{"compound": "orthorhombic AlWTiHf₂N₅", "space_group": "Imm2", "system": "+1% uniaxial deformation along [010]", "method": "r2SCAN meta-GGA", "average DOS within approximately ±0.2 eV of the Fermi level [states/eV per atom]": 0.359, "E(ε) − E(0) [meV atom⁻¹]": 1.625, "uniaxial stress (tension positive) [GPa]": 5.075}
{"compound": "tetragonal NiAuSn₄", "space_group": "P4/mmm", "method": "DFT-LDA", "average DOS within approximately ±0.2 eV of the Fermi level [states/eV per atom]": 0.441}
{"compound": "L10 TiIr", "system": "strained +1.8% in shear between [001] and [100]", "method": "DFT-LDA", "average DOS within approximately ±0.2 eV of the Fermi level [states/eV per atom]": 0.992, "mean Fermi speed [10⁵ m/s]": 4.376, "E(ε) − E(0) [meV atom⁻¹]": 1.100, "shear stress τ [GPa]": 1.422}
{"compound": "MnCo2Al", "space_group": "Fm-3m", "method": "TASK", "average DOS within approximately ±0.2 eV of the Fermi level [states/eV per atom]": 0.681, "mean Fermi speed [10⁵ m/s]": 3.260, "spin polarization near the Fermi level [%]": -37.24, "maximum atom-resolved spin moment [Bohr magnetons]": 3.273}
{"compound": "tetragonal TaAg₅Zn₄", "space_group": "P4/mmm", "method": "vdW-DF-cx", "average DOS within approximately ±0.2 eV of the Fermi level [states/eV per atom]": 0.382}
{"compound": "hexagonal ZrRuSi", "space_group": "P-62m", "system": "[11-20] axis strained by +4.5%, remaining dimensions unchanged", "method": "DFT-LDA", "average DOS within approximately ±0.2 eV of the Fermi level [states/eV per atom]": 0.520}
{"compound": "tetragonal Ga₅As₂Bi₃", "space_group": "I-4m2", "system": "with the lattice vectors of Ga₅As₂Sb₃", "method": "r2SCAN-L", "average DOS within approximately ±0.2 eV of the Fermi level [states/eV per atom]": 0.034}
{"compound": "CdSr2RhO5", "space_group": "Immm", "method": "vdW-DF2", "average DOS within approximately ±0.2 eV of the Fermi level [states/eV per atom]": 0.417}
{"compound": "ZrRuCoGe", "space_group": "F-43m", "method": "DFT (PBEsol)", "average DOS within approximately ±0.2 eV of the Fermi level [states/eV per atom]": 0.453, "mean Fermi speed [10⁵ m/s]": 2.896, "spin polarization near the Fermi level [%]": 75.59, "polycrystalline shear modulus in the Voigt-Reuss-Hill approximation [GPa]": 55.40, "modulus of elasticity (Hill average) [GPa]": 152.5, "elastic stiffness coefficient c11 [GPa]": 258.0}
{"compound": "tetragonal Fe₆InGe", "space_group": "P4/mmm", "system": "strained +1.5% in shear between [110] and [001]", "method": "r2SCAN meta-GGA", "average DOS within approximately ±0.2 eV of the Fermi level [states/eV per atom]": 0.432, "spin polarization near the Fermi level [%]": 1.54, "maximum atom-resolved spin moment [Bohr magnetons]": 2.642}
{"compound": "monoclinic Pd₂Ni₃In₂", "space_group": "C2/m", "method": "r2SCAN meta-GGA", "average DOS within approximately ±0.2 eV of the Fermi level [states/eV per atom]": 0.668}
{"compound": "trigonal Fe₇Mn₃", "space_group": "P3m1", "system": "strained +2.25% in shear between [0001] and [11-20]", "method": "DFT (PBEsol)", "average DOS within approximately ±0.2 eV of the Fermi level [states/eV per atom]": 1.225, "E(ε) − E(0) [meV atom⁻¹]": 2.792, "shear stress τ [GPa]": 3.983}
{"compound": "monoclinic RhMnSe₄", "space_group": "C2/m", "method": "r2SCAN+rVV10", "average DOS within approximately ±0.2 eV of the Fermi level [states/eV per atom]": 0.453, "spin polarization near the Fermi level [%]": 9.38, "maximum atom-resolved spin moment [Bohr magnetons]": 3.273}
{"compound": "rhombohedral Pt₂SiGe₂", "space_group": "R3m", "method": "SCAN", "average DOS within approximately ±0.2 eV of the Fermi level [states/eV per atom]": 0.440}
{"compound": "tetragonal Lu₄SnSiS₂", "space_group": "I-4m2", "method": "rev-vdW-DF2+U", "average DOS within approximately ±0.2 eV of the Fermi level [states/eV per atom]": 0.228}
{"compound": "Ti3TaIn2C2", "space_group": "P3m1", "method": "HSE06 hybrid DFT", "average DOS within approximately ±0.2 eV of the Fermi level [states/eV per atom]": 0.230, "polycrystalline shear modulus in the Voigt-Reuss-Hill approximation [GPa]": 115.3, "modulus of elasticity (Hill average) [GPa]": 278.2, "elastic stiffness coefficient c11 [GPa]": 333.0, "elastic stiffness coefficient c12 [GPa]": 83.81, "elastic stiffness coefficient c13 [GPa]": 77.00}
{"compound": "Mo2Cr3C2", "space_group": "C2/m", "system": "+1.2% uniaxial strain along [100]", "method": "MS-PBEl", "remark": "doubtful: the average over energy may be far from the value at the Fermi level itself, and can even change the other way", "average DOS within approximately ±0.2 eV of the Fermi level [states/eV per atom]": 0.639}
{"compound": "Pd3InSn2", "space_group": "P-6m2", "method": "DFT (PBEsol)", "average DOS within approximately ±0.2 eV of the Fermi level [states/eV per atom]": 0.487}
{"compound": "tetragonal Al₅MoRh₄", "space_group": "P4/mmm", "method": "SCAN", "average DOS within approximately ±0.2 eV of the Fermi level [states/eV per atom]": 0.397, "spin polarization near the Fermi level [%]": 24.08, "maximum atom-resolved spin moment [Bohr magnetons]": 0.679}
{"compound": "CsK4LiBi2", "space_group": "P3m1", "method": "DFT (PBEsol)", "average DOS within approximately ±0.2 eV of the Fermi level [states/eV per atom]": 0.410}
{"compound": "trigonal TiTaSTe₃", "space_group": "P3m1", "method": "HSE06 hybrid DFT", "average DOS within approximately ±0.2 eV of the Fermi level [states/eV per atom]": 0.521}
{"compound": "Fe2Co3", "space_group": "P3m1", "method": "r2SCAN meta-GGA", "average DOS within approximately ±0.2 eV of the Fermi level [states/eV per atom]": 0.829, "spin polarization near the Fermi level [%]": -69.83, "maximum atom-resolved spin moment [Bohr magnetons]": 2.794}
{"compound": "HgSiSe", "space_group": "P3m1", "system": "at 1 GPa", "method": "r2SCAN meta-GGA", "average DOS within approximately ±0.2 eV of the Fermi level [states/eV per atom]": 0.265, "mean Fermi speed [10⁵ m/s]": 7.267}
{"compound": "ScPt2Au", "space_group": "P4/mmm", "method": "vdW-DF3-opt2", "average DOS within approximately ±0.2 eV of the Fermi level [states/eV per atom]": 0.138}